Calculated properties

r²SCAN+rVV10 run on AuInSiSe4 (space group C2/c) finished: density = 5.80 g/cm³, energy above competing phases = 57 meV/atom, cohesive energy = 3.57 eV/atom
r²SCAN run on α-sodium hexafluoroaluminate finished: density = 3.02 g/cm³, energy above competing phases = -34 meV/atom, cohesive energy = 4.61 eV/atom [lab value: density 2.98 g/cm³ (cryolite, mineral specific gravity)]
GGA-PBE run on ScAsO4 (scandium arsenate) (space group P2/c) finished: density = 4.78 g/cm³, energy above competing phases = 83 meV/atom, cohesive energy = 5.40 eV/atom
r²SCAN run on Cs2TlSrBr5 (space group I4/mcm) finished: density = 4.29 g/cm³, energy above competing phases = 147 meV/atom, cohesive energy = 3.12 eV/atom
r²SCAN run on HfCo6Ga6 (space group Immm) finished: density = 9.15 g/cm³, energy above competing phases = 16 meV/atom, cohesive energy = 4.24 eV/atom, states at Fermi level = 0.25 per eV per atom
r²SCAN run on Mg(N3)2 (magnesium azide) (space group Ama2) finished: density = 1.29 g/cm³, energy above competing phases = 324 meV/atom
optB86b-vdW run on SbNH3Cl5 (space group P1) finished: density = 2.48 g/cm³
GGA-PBE run on LiSrGaP2 (space group P21/c) finished: density = 3.51 g/cm³, energy above competing phases = -53 meV/atom, cohesive energy = 3.40 eV/atom
r²SCAN run on Na2PtH6 (space group Fm-3m) finished: density = 4.30 g/cm³, energy above competing phases = -87 meV/atom, cohesive energy = 2.86 eV/atom
GGA-PBE run on K2HfS3 (space group Cmc21) finished: density = 3.31 g/cm³, energy above competing phases = -179 meV/atom, cohesive energy = 4.39 eV/atom
r²SCAN+U run on Mn2TiO5 (space group Cmcm) finished: density = 4.30 g/cm³, energy above competing phases = 57 meV/atom
GGA-PBE run on Mg2Ir5SiB2 (space group P4/mbm) finished: density = 13.68 g/cm³, energy above competing phases = -107 meV/atom, cohesive energy = 6.26 eV/atom, states at Fermi level = 0.12 per eV per atom
r²SCAN run on FeOs3 (space group P63/mmc) finished: density = 19.53 g/cm³, cohesive energy = 7.13 eV/atom, states at Fermi level = 0.655 per eV per atom
r²SCAN+rVV10 run on LaNiSb2 (space group P4/nmm) finished: density = 7.54 g/cm³, energy above competing phases = 36 meV/atom, cohesive energy = 4.54 eV/atom, states at Fermi level = 0.65 per eV per atom
r²SCAN+rVV10 run on BaInAlSe4 (space group I222) finished: density = 4.75 g/cm³, energy above competing phases = 25 meV/atom, cohesive energy = 4.13 eV/atom
r²SCAN+rVV10 run on CsZr2O3N (space group P-1) finished: density = 4.81 g/cm³, energy above competing phases = 49 meV/atom, cohesive energy = 6.54 eV/atom
r²SCAN+rVV10 run on Cu2CdO4 (space group Fd-3m) finished: density = 6.47 g/cm³, energy above competing phases = 97 meV/atom, cohesive energy = 3.82 eV/atom
GGA-PBE run on KIF6 (potassium hexafluoroiodate) (space group Fm-3m) finished: density = 2.22 g/cm³, cohesive energy = 3.09 eV/atom
r²SCAN run on dolomite-type BaTi(BO3)2 (space group R-3) finished: density = 4.18 g/cm³, energy above competing phases = -9 meV/atom, cohesive energy = 6.67 eV/atom
r²SCAN run on ZrCrSi (space group Pnma) finished: density = 5.77 g/cm³, energy above competing phases = 21 meV/atom, cohesive energy = 5.25 eV/atom, states at Fermi level = 0.58 per eV per atom
r²SCAN+rVV10 run on PbSO3 (lead sulfite) (space group Pnma) finished: density = 6.57 g/cm³, energy above competing phases = 98 meV/atom, cohesive energy = 4.39 eV/atom [lab value: density 6.468 g/cm³]
r²SCAN run on OsO2(OH)2 (space group P21/c) finished: density = 6.37 g/cm³, energy above competing phases = 93 meV/atom, cohesive energy = 4.41 eV/atom
r²SCAN run on Ti2TlCBi2 (space group P63/mmc) finished: density = 9.49 g/cm³, cohesive energy = 4.37 eV/atom, states at Fermi level = 0.475 per eV per atom
r²SCAN run on orthorhombic barium plutonate finished: density = 8.47 g/cm³, cohesive energy = 6.10 eV/atom [lab value: BaPuO3 (cubic, Pm-3m): density 8.52 g/cm³]
r²SCAN run on defect chalcopyrite cadmium indium telluride finished: density = 5.56 g/cm³, energy above competing phases = -19 meV/atom, cohesive energy = 2.65 eV/atom [lab value: density 5.9 g/cm³ (defect chalcopyrite)]
r²SCAN+U run on RbCo(SeO4)2 (space group P-3) finished: density = 3.89 g/cm³, energy above competing phases = 12 meV/atom
r²SCAN run on Sr2Mn2CuAs2O2 (space group I-4m2) finished: density = 5.75 g/cm³, energy above competing phases = -31 meV/atom, cohesive energy = 4.42 eV/atom, states at Fermi level = 0.14 per eV per atom
r²SCAN run on LiMn4N5 (space group I4/m) finished: density = 5.67 g/cm³, energy above competing phases = -29 meV/atom, cohesive energy = 4.44 eV/atom, states at Fermi level = 0.22 per eV per atom
r²SCAN run on LuNi2Ge2 (space group I4/mmm) finished: density = 9.43 g/cm³, energy above competing phases = -46 meV/atom, cohesive energy = 4.93 eV/atom, states at Fermi level = 0.59 per eV per atom
r²SCAN+rVV10 run on Cr2Te2Cl (space group Pnma) finished: density = 5.53 g/cm³, energy above competing phases = 54 meV/atom, cohesive energy = 3.46 eV/atom, states at Fermi level = 0.31 per eV per atom
GGA-PBE run on CsInSn2S6 (space group C2/m) finished: density = 3.51 g/cm³, energy above competing phases = -37 meV/atom, cohesive energy = 3.43 eV/atom [lab value: CsInSn2S6 (trigonal): density 3.681 g/cm³ (calculated from X-ray cell)]
r²SCAN run on ZnO (zinc oxide) finished: density = 5.72 g/cm³, cohesive energy = 3.79 eV/atom [lab value: density 5.68 g/cm³ (hexagonal (6mm), single crystal), cohesive energy 724 kJ/mol (hexagonal, atomization energy at 0 K)]